[HSE06 ΔSCF on r2SCAN geometries] amorphous oxide with a metal composition of In:Ga:Zn = 1:1:2, Ga atom (with a share of the trapped electrons; neighbours O at 1.88, 1.91 and 1.92 Å; nearest metal Zn at 2.58 Å; 1.63 Å from the defect) at an O vacancy with one H 2.2 Å away (charge -1; as H on metal; the missing O was bonded to 2 Ga and 1 Zn; the metals nearest to the vacant site are Ga at 1.6 Å, Zn at 1.7 Å, Ga at 2.7 Å, Zn at 3.1 Å and Zn at 3.2 Å) (remark: not checked against measurements; a learned potential made the glass; metals trap two of the electrons, and in HSE06 such forms are almost never as stable as charge +1; includes a lasting rearrangement of the glass; without the cell's charged background, about 0.2 eV higher per unit of positive charge): core-level Ga 2p binding-energy shift (relative to its element's mean in the defect-free film) = -0.59 eV
[r2SCAN ΔSCF] a-InGaO (In:Ga = 2:1), Ga atom (with a share of the trapped electrons; neighbours O at 1.90, 1.96, 2.02 and 2.07 Å; nearest metal In at 2.71 Å; 4.5 Å from the defect) at interstitial H (charge -1; as a hydroxyl; nearest metals Ga at 2.3 Å, Ga at 2.4 Å, In at 2.6 Å, In at 2.8 Å and Ga at 3.0 Å) (remark: not checked against measurements; a learned potential made the glass; it may ionize in a larger cell; metals trap two of the electrons, and in HSE06 such forms are almost never as stable as charge +1; includes a lasting rearrangement of the glass; without the cell's charged background, about 0.2 eV higher per unit of positive charge): core-level Ga 2p binding-energy shift (relative to its element's mean in the defect-free film) = -0.40 eV
[HSE06 ΔSCF on r2SCAN geometries] a-InGaO (In:Ga = 1:5), Ga atom (with a share of the trapped electrons; neighbours O at 1.84, 1.86 and 1.92 Å; nearest metal Ga at 2.42 Å; 2.21 Å from the defect) at an O vacancy (charge 0; the missing O was bonded to 3 Ga; nearest metals Ga at 1.7 Å, Ga at 2.2 Å, Ga at 2.2 Å, Ga at 3.4 Å and Ga at 3.5 Å) (remark: not checked against measurements; a learned potential made the glass; includes a lasting rearrangement of the glass): core-level Ga 2p binding-energy shift (relative to its element's mean in the defect-free film) = -0.85 eV
[PBEsol ΔSCF on r2SCAN geometries] zincblende gallium monoarsenide, pair made of a sulfur dopant on an arsenic site and hydrogen in an interstitial position, charge 0, atom: Ga with 1 H at 1.61 Å and 3 As at 2.42 Å, 1.6 Å from the defect (remark: such values missed their lab check, which had only other elements; one k-point can split like atoms by about 0.3 eV): core-level Ga 2p binding-energy shift (relative to the perfect crystal) = -0.42 eV
[HSE06 ΔSCF on r2SCAN geometries] amorphous InGaZnO4 (cooled at 3 K/ps), Ga atom (with a share of the trapped electrons; neighbours O at 1.83 and 1.90 Å; H at 1.65 Å; nearest metal In at 2.86 Å; 1.37 Å from the defect) at an O vacancy with one H 2.3 Å away (charge -1; as H on metal; the missing O was bonded to 2 In and 1 Ga; the metals nearest to the vacant site are Ga at 1.4 Å, In at 1.8 Å, In at 2.2 Å, Ga at 3.3 Å and Zn at 3.5 Å) (remark: not checked against measurements; a learned potential made the glass; metals trap two of the electrons, and in HSE06 such forms are almost never as stable as charge +1; without the cell's charged background, about 0.2 eV higher per unit of positive charge): core-level Ga 2p binding-energy shift (relative to its element's mean in the defect-free film) = -0.37 eV
[r2SCAN ΔSCF] amorphous In-Ga oxide (In:Ga = 3:1), Ga atom (neighbours O at 1.81, 1.87 and 1.87 Å; H at 1.56 Å; nearest metal Ga at 3.04 Å; 1.56 Å from the defect) at an O vacancy holding one H (charge -1; as H on metal; the missing O was bonded to 2 In and 2 Ga; nearest metals Ga at 1.8 Å, In at 2.3 Å, In at 2.6 Å, Ga at 3.4 Å and Ga at 3.5 Å) (remark: not checked against measurements; a learned potential made the glass; the structure isn't a minimum in HSE06; it may ionize in a larger cell; metals trap two of the electrons, and in HSE06 such forms are almost never as stable as charge +1; includes a lasting rearrangement of the glass; without the cell's charged background, about 0.2 eV higher per unit of positive charge): core-level Ga 2p binding-energy shift (relative to its element's mean in the defect-free film) = -0.15 eV
[HSE06 ΔSCF] amorphous InGaZnO4 with an amorphous Al2O3 overlayer, Ga atom (bonded to 3 O at 1.80 to 1.94 Å and 1 N at 1.85 Å; bonded to the added N; 0.7 Å into the amorphous InGaZnO4 from the interface) at an O vacancy with 2 N in place of 2 O beside it (charge +2; 0.8 Å into the amorphous InGaZnO4 from the interface) in a stack (remark: atoms' shifts narrowly missed their lab check; one small model of the interface; includes a wider rearrangement of the stack): core-level Ga 2p binding-energy shift (relative to the mean line inside the amorphous InGaZnO4 without the defect) = 0.00 eV
[HSE06 ΔSCF on r2SCAN geometries] a-GaZnO (Ga:Zn = 1:2), Ga atom (with a share of the trapped electrons; neighbours O at 1.87, 1.89 and 1.93 Å; nearest metal Zn at 2.43 Å; 4.1 Å from the defect) at interstitial H (charge -1; as a hydroxyl; nearest metals Ga at 2.3 Å, Zn at 2.4 Å, Zn at 2.6 Å, Zn at 2.7 Å and Zn at 3.0 Å) (remark: not checked against measurements; a learned potential made the glass; metals trap two of the electrons, and in HSE06 such forms are almost never as stable as charge +1; includes a lasting rearrangement of the glass; without the cell's charged background, about 0.2 eV higher per unit of positive charge): core-level Ga 2p binding-energy shift (relative to its element's mean in the defect-free film) = -1.05 eV
[r2SCAN ΔSCF] amorphous oxide with a metal composition of In:Ga:Zn = 4:1:1, Ga atom (with a share of the trapped electrons; neighbours O at 1.85, 1.87 and 1.90 Å; nearest metal In at 2.79 Å; 1.66 Å from the defect) at an O vacancy with one H 3.7 Å away (charge -1; as H on metal; the missing O was bonded to 4 In; the metals nearest to the vacant site are Ga at 1.7 Å, In at 1.7 Å, In at 1.8 Å, In at 3.2 Å and Zn at 3.6 Å) (remark: not checked against measurements; a learned potential made the glass; it may ionize in a larger cell; metals trap two of the electrons, and in HSE06 such forms are almost never as stable as charge +1; without the cell's charged background, about 0.2 eV higher per unit of positive charge): core-level Ga 2p binding-energy shift (relative to its element's mean in the defect-free film) = -0.64 eV
[HSE06 ΔSCF on r2SCAN geometries] amorphous oxide with a metal composition of In:Ga:Zn = 1:4:1, Ga atom (with a share of the trapped electrons; neighbours O at 1.84, 1.92 and 2.01 Å; nearest metal In at 2.61 Å; 2.63 Å from the defect) at interstitial H (charge -1; as a hydroxyl; nearest metals Ga at 2.5 Å, Ga at 2.6 Å, In at 2.8 Å, Ga at 2.8 Å and Ga at 3.6 Å) (remark: not checked against measurements; a learned potential made the glass; metals trap two of the electrons, and in HSE06 such forms are almost never as stable as charge +1; without the cell's charged background, about 0.2 eV higher per unit of positive charge): core-level Ga 2p binding-energy shift (relative to its element's mean in the defect-free film) = -0.71 eV
[r2SCAN ΔSCF] amorphous Ga-Zn oxide (Ga:Zn = 1:1), Ga atom (with a share of the trapped electrons; neighbours O at 1.85, 1.87 and 1.94 Å; nearest metal Ga at 2.59 Å; 3.73 Å from the defect) at interstitial H (charge -1; as a hydroxyl; nearest metals Zn at 2.2 Å, Zn at 2.4 Å, Ga at 2.5 Å, Ga at 3.0 Å and Ga at 3.0 Å) (remark: not checked against measurements; a learned potential made the glass; metals trap two of the electrons; includes a lasting rearrangement of the glass; without the cell's charged background, about 0.2 eV higher per unit of positive charge): core-level Ga 2p binding-energy shift (relative to its element's mean in the defect-free film) = -0.32 eV
[PBEsol ΔSCF on r2SCAN geometries] diamond-cubic germanium, pair made of a bismuth substitutional and a gallium substitutional, at the measured lattice, charge 0, atom: Ga with 3 Ge at 2.40 Å and 1 Bi at 2.68 Å, part of the defect (remark: such values missed their lab check, which had only other elements; one k-point can split like atoms by about 0.3 eV): core-level Ga 2p binding-energy shift (relative to Ga on Ge's site at charge -1) = 0.41 eV
[r2SCAN ΔSCF on HSE06 geometries] Al2O3 on cation-terminated In0.5Ga0.5As(001), Ga atom (bonded to 1 O at 1.83 Å and 2 As at 2.45 to 2.47 Å; 3.2 Å from the defect's centre; 0.6 Å into the In0.5Ga0.5As from the interface) at an O vacancy (charge +2; 0.8 Å into the amorphous Al2O3 from the interface) in a stack (remark: atoms' shifts narrowly missed their lab check; one small model of the interface; the alloy is an ordered stand-in; atoms move off their sites): core-level Ga 2p binding-energy shift (relative to the mean line inside the In0.5Ga0.5As without the defect) = 1.03 eV
[HSE06 ΔSCF on r2SCAN geometries] zincblende gallium monophosphide (space group #216), osmium dopant on a gallium site, charge +1, atom: Ga with 4 P at 2.35 to 2.41 Å, 3.9 Å from the defect (remark: such values missed their lab check, which had only other elements; one k-point can split like atoms by about 0.3 eV): core-level Ga 2p binding-energy shift (relative to the perfect crystal) = 0.24 eV
[HSE06 ΔSCF on r2SCAN geometries] a-GaZnO (Ga:Zn = 5:1), Ga atom (with a share of the trapped electrons; neighbours O at 1.87, 1.97 and 2.02 Å; nearest metal Ga at 2.54 Å; 1.78 Å from the defect) at an O vacancy holding one H (charge -1; as H on metal; the missing O was bonded to 2 Ga and 1 Zn; nearest metals Ga at 1.4 Å, Ga at 1.8 Å, Zn at 2.8 Å, Ga at 3.2 Å and Ga at 3.3 Å) (remark: not checked against measurements; a learned potential made the glass; metals trap two of the electrons; without the cell's charged background, about 0.2 eV higher per unit of positive charge): core-level Ga 2p binding-energy shift (relative to its element's mean in the defect-free film) = -0.49 eV
[r2SCAN ΔSCF] Ga2O3 in the amorphous state, Ga atom (neighbours O at 1.87, 1.93, 1.97 and 1.99 Å; H at 1.63 Å; nearest metal Ga at 3.02 Å; 1.63 Å from the defect) at interstitial H (charge -1; as H on metal; nearest metals Ga at 1.6 Å, Ga at 1.8 Å, Ga at 2.8 Å, Ga at 2.9 Å and Ga at 3.0 Å) (remark: not checked against measurements; a learned potential made the glass; usually not the lowest form at this charge; without the cell's charged background, about 0.2 eV higher per unit of positive charge): core-level Ga 2p binding-energy shift (relative to its element's mean in the defect-free film) = -0.45 eV
[HSE06 ΔSCF on r2SCAN geometries] amorphous oxide with a metal composition of In:Ga:Zn = 1:2:1, Ga atom (neighbours O at 1.84, 1.86 and 1.87 Å; H at 1.60 Å; nearest metal Zn at 3.01 Å; 1.6 Å from the defect) at an O vacancy holding one H (charge +1; as H on metal; the missing O was bonded to 2 Ga and 1 Zn; nearest metals Ga at 1.7 Å, Zn at 2.2 Å, Ga at 2.9 Å, Ga at 3.0 Å and Zn at 3.3 Å) (remark: not checked against measurements; a learned potential made the glass; includes a lasting rearrangement of the glass; without the cell's charged background, about 0.2 eV higher per unit of positive charge): core-level Ga 2p binding-energy shift (relative to its element's mean in the defect-free film) = 0.07 eV
[HSE06 ΔSCF] SiO2 on polar GaN surfaces, Ga atom (bonded to 3 N at 1.86 to 1.91 Å; 1.3 Å from the defect's centre; 1.0 Å into the GaN from the interface at the Ga face (0001) of GaN) at a Ga dangling bond (backed by three N) with added Cl (charge +2; 0.1 Å into the amorphous SiO2 from the interface at the Ga face (0001) of GaN) in a stack (remark: atoms' shifts narrowly missed their lab check; one small model of the interface; the passivant doesn't stay bonded at the defect; the defect has rebonded away from its first site): core-level Ga 2p binding-energy shift (relative to the mean line inside the GaN without the defect) = 1.81 eV
[HSE06 ΔSCF on r2SCAN geometries] amorphous In-Ga-Zn oxide (In:Ga:Zn = 2:1:3), Ga atom (neighbours O at 1.81, 1.83, 1.88 and 1.98 Å; nearest metal In at 2.99 Å; 2.44 Å from the defect) at interstitial H (charge +1; as a hydroxyl; nearest metals Ga at 2.4 Å, Zn at 2.6 Å, Zn at 2.7 Å, In at 2.7 Å and Ga at 3.0 Å) (remark: not checked against measurements; a learned potential made the glass; without the cell's charged background, about 0.2 eV higher per unit of positive charge): core-level Ga 2p binding-energy shift (relative to its element's mean in the defect-free film) = 0.25 eV
[HSE06 ΔSCF on r2SCAN geometries] amorphous oxide with a metal composition of In:Ga:Zn = 3:2:1, Ga atom (neighbours O at 1.84, 1.90, 1.93 and 1.95 Å; H at 1.69 Å; nearest metal Zn at 2.93 Å; 1.69 Å from the defect) at an O vacancy with one H 6.8 Å away (charge +1; as H on metal; the missing O was bonded to 2 In, 1 Ga and 1 Zn; the metals nearest to the vacant site are Zn at 1.9 Å, In at 1.9 Å, Ga at 2.3 Å, In at 2.5 Å and In at 3.4 Å) (remark: not checked against measurements; a learned potential made the glass; includes a lasting rearrangement of the glass; without the cell's charged background, about 0.2 eV higher per unit of positive charge): core-level Ga 2p binding-energy shift (relative to its element's mean in the defect-free film) = -0.47 eV